Calculated properties

Formula; Case; Theory; Remark; Length of the shortest tungsten–tungsten bond [angstrom]; max. W-W bond distance [angstrom]; d(W–Sn_ads) [angstrom]
adsorbate-free W(110); "surface W atom (bonded to 10 W, and to Sn of the adsorbate; level with the adsorbate-free surface's top heavy atom) beside reacted Sn(NMe2)4 (split into C4H12N2Sn (on W) and 2 × C2H6N (on W)), surface coverage 0.88 nm⁻²"; r²SCAN+rVV10; other products may be lower; 2.69; 3.28; 2.67